{"formula": "InSbTe2", "sg": "P4/mmm", "xc": "MACE-MPA-0 (machine-learned potential)", "elastic constant C44 [GPa]": 7.60, "Poisson's ratio (Hill average)": 0.321, "longitudinal speed of sound in a polycrystal [km/s]": 2.896, "transverse speed of sound in a polycrystal [km/s]": 1.486, "elastic Debye temperature [K]": 156.1}
{"formula": "Ti2Mn2Ir2GaAl", "sg": "P-4m2", "xc": "PET-OMat-S (machine-learned potential)", "elastic constant C44 [GPa]": 108.0, "Poisson's ratio (Hill average)": 0.316, "longitudinal speed of sound in a polycrystal [km/s]": 5.640, "transverse speed of sound in a polycrystal [km/s]": 2.928, "elastic Debye temperature [K]": 407.9}
{"formula": "CaAg", "sg": "No. 221", "xc": "PBEsol", "elastic constant C44 [GPa]": 23.59, "Poisson's ratio (Hill average)": 0.303, "longitudinal speed of sound in a polycrystal [km/s]": 3.660, "transverse speed of sound in a polycrystal [km/s]": 1.946, "elastic Debye temperature [K]": 223.8}
{"formula": "Nb5W4Co", "sg": "No. 123", "xc": "SevenNet-l3i5 (machine-learned potential)", "elastic constant C44 [GPa]": 49.51, "Poisson's ratio (Hill average)": 0.404, "longitudinal speed of sound in a polycrystal [km/s]": 4.831, "transverse speed of sound in a polycrystal [km/s]": 1.942, "elastic Debye temperature [K]": 256.1}
{"formula": "LaPd2Zn2", "sg": "No. 139", "xc": "MACE-MPA-0 (machine-learned potential)", "elastic constant C44 [GPa]": 22.72, "Poisson's ratio (Hill average)": 0.388, "longitudinal speed of sound in a polycrystal [km/s]": 3.549, "transverse speed of sound in a polycrystal [km/s]": 1.516, "elastic Debye temperature [K]": 188.3}
{"formula": "Mg3LaZr2", "sg": "No. 123", "xc": "PBEsol", "elastic constant C44 [GPa]": 47.33, "Poisson's ratio (Hill average)": 0.297, "longitudinal speed of sound in a polycrystal [km/s]": 4.402, "transverse speed of sound in a polycrystal [km/s]": 2.364, "elastic Debye temperature [K]": 274.2}
{"formula": "Hf5Zn2Al", "sg": "No. 139", "xc": "PET-MAD-S 1.6 (machine-learned potential)", "elastic constant C44 [GPa]": 78.30, "Poisson's ratio (Hill average)": 0.307, "longitudinal speed of sound in a polycrystal [km/s]": 3.844, "transverse speed of sound in a polycrystal [km/s]": 2.028, "elastic Debye temperature [K]": 253.3}
{"formula": "BaIn2SnO6", "sg": "No. 148", "case": "on the lattice of SrIn2SnO6", "xc": "SevenNet-0 (machine-learned potential)", "elastic constant C44 [GPa]": 31.28, "Poisson's ratio (Hill average)": 0.345, "longitudinal speed of sound in a polycrystal [km/s]": 5.397, "transverse speed of sound in a polycrystal [km/s]": 2.625, "elastic Debye temperature [K]": 348.2}